PBEsol on r2SCAN geometries run on W (Im-3m), Re on W's site at the coherent twin boundary on (112) (remark: not checked against measurements) finished: segregation energy at the site closest to the fault plane (negative = bound) = -0.163 eV, segregation energy at the lowest-energy site near the fault (negative = bound) = -0.228 eV